DFT results

When an atomically thin sheet of CdF2 is calculated with RPBE (remark: without LO-TO splitting), the highest optical phonon frequency at Γ is 317 cm⁻¹.
We ran r2SCAN meta-GGA on In3PAs2 (Pmm2) (remark: without LO-TO splitting) and found that its highest optical phonon frequency at Γ is 321 cm⁻¹.